rhombohedral Cd₂SnPb₂S₅ (11-20) surface [R3m], film thickness 8.0 Å by LDA → electron affinity (EA) 3.77 eV